Simulation summary

Q: What does r²SCAN give for the (11-20) surface plane of CoCu3 (P-6m2) (6.2 Å film)?
A: The E_vac − E_F is 4.4 eV.

Task: estimate the GGA-PBEsol result for the (110) surface plane of Cu7Al3 (C2/m) (7.1 Å film) (remark: doubtful: the cells may differ in a second way, such as a distortion that only some of them made, so their differences needn't come from the stated change).
Answer: surface energy 1.8 J/m2

Task: estimate the MACE-MPA-0 (machine-learned potential) result for H_i[0] in BaLa2Pt (R-3m) (28-atom cell, from the pure elements).
Answer: ΔE_f -0.7 eV

Q: What does SG4 give for Vac_Co[0] (next to 1 Pd and 6 Te) in Co2PdNiTe6 (R3) (30-atom cell)?
A: The density of electronic states g(E) within roughly 0.4 eV on either side of the Fermi level is 0.654 states/eV per atom.

Q: What does AM05 give for La2PtCuGe4 (C2)?
A: The density of electronic states g(E) within roughly 0.4 eV on either side of the Fermi level is 0.357 states/eV per atom.

Q: What does GGA-PBEsol give for the (11-20) surface of Ti3WAl2C2 (P3m1) (6.0 Å film)?
A: The E_vac − E_F is 3.5 eV.

Q: What does HSE12s give for the (001) surface plane of Ti3MoRh (Cmcm) (4.4 Å film) (remark: doubtful: it includes the strain energy of another functional's geometry)?
A: The surface energy is 2.3 J/m2.

Task: estimate the HSE06 result for the (101) surface plane of Au4Cu (I4/mmm) (11.3 Å film).
Answer: density of electronic states g(E) within roughly 0.2 eV on either side of the Fermi level 0.279 states/eV per atom

Task: estimate the EAM (force field) result for Co6PdPtNi (Cm).
Answer: transverse elastic wave velocity in the polycrystal 2.257 km s⁻¹ and Debye temperature (elastic) 331.4 K

Task: estimate the TASK result for Pb_Zn in chalcopyrite-type zinc silicon phosphide (1 in 8).
Answer: maximum site-projected spin moment 0.004 μ_B

Task: estimate the r²SCAN result for Ge_As (site 1 of 3) in In2Ga4As5Sb (C2) (1 in 10).
Answer: substitutional energy 1.3 eV

Q: What does rev-vdW-DF2 give for the (100) surface plane of Y2Au2Bi (P4/mbm) (7.9 Å film) (remark: doubtful: it includes the strain energy of another functional's geometry)?
A: The surface energy is 1.2 J/m2.